DFT results

At the GGA-PBEsol level, Al4 Ir5 Mo2 Ru1 (I4/mmm, No. 139) (under uniaxial strain of +0.8% in the [100] direction) shows a mean atomic volume of 13.7 Å³ per atom.

At the r²SCAN level, Al1 C2 Sn1 V4 (P-6m2, No. 187) shows a mean atomic volume of 12.6 Å³ per atom.

At the rev-vdW-DF2 level, Hf1 Mo1 S3 Te1 (P3m1, No. 156) (+1.6% equibiaxial strain in (0001)) shows a mean atomic volume of 21.9 Å³ per atom.

According to GGA-PBEsol, As7 Ca4 Sn1 (Cm, No. 8) has a mean atomic volume of 22.4 Å³ per atom.